{"compound": "V4GaLiO8", "space_group": "I-4, No. 82", "method": "HSE", "largest unsigned sphere-projected magnetic moment among vanadium sites [μB]": 1.47}
{"compound": "NaMn3(HPO4)2(PO4)", "space_group": "C2/c", "method": "HSE", "largest unsigned sphere-projected magnetic moment among manganese sites [μB]": 4.32}
{"compound": "MnCa5O6", "space_group": "C2/m, No. 12", "method": "HSE", "largest unsigned sphere-projected magnetic moment among manganese sites [μB]": 4.36}
{"compound": "Co2MnTi3P6O24", "space_group": "P1, No. 1", "method": "HSE", "largest unsigned sphere-projected magnetic moment among manganese sites [μB]": 4.14, "largest unsigned sphere-projected magnetic moment among cobalt sites [μB]": 2.70}
{"compound": "TaIn2Br8", "space_group": "P-1, No. 2", "method": "HSE", "largest unsigned sphere-projected magnetic moment among tantalum sites [μB]": 0.48}
{"compound": "MnCd2CeO6", "space_group": "P21/c, No. 14", "method": "HSE", "largest unsigned sphere-projected magnetic moment among manganese sites [μB]": 2.67}
{"compound": "BaCu(PO4)F", "space_group": "P212121", "method": "HSE", "largest unsigned sphere-projected magnetic moment among copper sites [μB]": 0.79}
{"compound": "VTl2Br4F2", "space_group": "I4/mmm, No. 139", "method": "HSE", "largest unsigned sphere-projected magnetic moment among vanadium sites [μB]": 0.75}
{"compound": "UCs2SCl5", "space_group": "I4mm, No. 107", "method": "HSE", "largest unsigned sphere-projected magnetic moment among uranium sites [μB]": 1.09, "largest unsigned sphere-projected magnetic moment among sulfur sites [μB]": 0.10}
{"compound": "Ni9CuO10", "space_group": "P-1, No. 2", "method": "HSE", "largest unsigned sphere-projected magnetic moment among nickel sites [μB]": 1.68, "largest unsigned sphere-projected magnetic moment among copper sites [μB]": 0.73}
{"compound": "CaFe2Sb2P6O24", "space_group": "R-3, No. 148", "method": "HSE", "largest unsigned sphere-projected magnetic moment among iron sites [μB]": 4.08}
{"compound": "InNiTe2", "space_group": "I-42d, No. 122", "method": "HSE", "largest unsigned sphere-projected magnetic moment among nickel sites [μB]": 0.93}